DFT results

| Crystal | Case | Functional | Remark | E_ads − E_ads(clean surface), positive if weaker [eV] |
|---|---|---|---|---|
| H2 adsorbed on Mo(321) precovered with 2.4 (Cp) per nm² | 1.67 nm² cell | rev-vdW-DF2 | this method missed its lab check on clean surfaces; it may split as it lands; the layer has a lower arrangement that the search missed; the clean surface's cell may differ in width | 0.05 |